First-principles data

Calculations on hexagonal N3Ta2W(11-20) surface [P-6m2, #187] (thickness t = 7.3 Å) with r2SCAN+SOC yield a work function of 4.70 eV.
Calculations on hexagonal Ga4MgSr(11-20) surface [P-6m2, #187] (thickness t = 4.4 Å) with HISS yield a work function of 3.76 eV.
With r²SCAN, we obtain for trigonal CuPdSn2(11-20) surface [P-3m1, #164] (thickness t = 4.1 Å) (remark: doubtful) a work function of 4.49 eV.
Calculations on monoclinic Al3Zn(010) surface [C2/m, #12] (thickness t = 7.0 Å) with HSE06 yield a work function of 4.07 eV.
Calculations on a (110)-oriented film of CaMgYZn (ca. 10 Å thick) with vdW-DF3-opt1 yield a work function of 3.33 eV.
Calculations on monoclinic Ge5Sn(001) surface [P21/m, #11] (10.1 Å film with H-terminated surfaces) with PBEsol yield a work function of 4.40 eV.
Calculations on tetragonal Co2Pt3(110) surface [I4/mmm, #139] (thickness t = 7.6 Å) with HSE12s yield a work function of 4.85 eV.
With rev-vdW-DF2, we obtain for cubic GaInLa2(110) surface [Fm-3m, #225] (thickness t = 13.5 Å) a work function of 3.33 eV.